First-principles data

[r2SCAN + T-matrix and Boltzmann transport] zinc-blende SiC, Au_i, defects of charge +1 at 1×10²⁰ cm⁻³, 300 K, single-mode relaxation time approximation, no scattering by free electrons or holes (remark: this method missed its lab check on dopants that give free carriers; the defect's scattering is probably a little low): phonon frequency at 50% cumulative lattice thermal conductivity = 5.4 THz, MFP below which phonons contribute 50% of the lattice thermal conductivity = 130 nm